Computed values

Within DFT-LDA, AlAgZr₂ in P4/mmm, tetragonal (+1.5% [110] uniaxial strain, lateral dimensions fixed) is found to have a mean Fermi velocity of 3.435 10⁵ m/s. ordered Mg₀.₂Cd₀.₄Zn₀.₄S in Imm2, orthorhombic was studied in HSE06 hybrid DFT, where its computed smallest direct gap equals 2.869 eV. Within r2SCAN meta-GGA, BeCaBaSb₂ in Cmc2₁, orthorhombic ((100)-plane biaxial strain: +0.8%) is found to have a volume of 30 Å³/atom. AuPdSb in F-43m was studied in DFT-LDA (remark: without LO-TO splitting), where its highest zone-center phonon frequency equals 164 cm-1. In2BP3 in I-4m2 was studied in DFT (PBEsol), where its volume equals 20 Å³/atom. Within PET-OMat-S (machine-learned potential), NiPtNb₂ in P4/mmm, tetragonal is found to have a volume of 15 Å³/atom. Within PET-MAD-S 1.6 (machine-learned potential), ZnPb₂SSe₂ in Imm2, orthorhombic is found to have a volume of 25 Å³/atom. Within DFT (PBEsol), Mn4GaAl in Cmmm is found to have a lowest optical phonon at the zone centre (negative if imaginary) of 200.7 cm⁻¹.